Simulation summary

Q: What does r²SCAN+rVV10 give for amorphous silicon boron aluminum oxide (Si0.57B0.24Al0.19O1.785) (remark: a learned potential made the glass; the cells have voids)?
A: The harmonic heat capacity (500 K) is 1.02 J/(g K) and the harmonic heat capacity (600 K) is 1.10 J/(g K).